Calculated properties

With ωB97M-V//ωB97X-D3(BJ), we obtain for gaseous SbCl3(PMe3) (name: trichloro(trimethylphosphine)antimony) a contribution of chlorine 3p atomic orbitals to the molecular orbital that loses an electron on vertical ionization of 66 %, a contribution of antimony 5s atomic orbitals to the molecular orbital that loses an electron on vertical ionization of 20 %, a contribution of antimony 5p atomic orbitals to the molecular orbital that loses an electron on vertical ionization of 12 % and a root-mean-square (RMS) radius of the orbital from which the electron is removed in vertical ionization of 2.4 angstrom.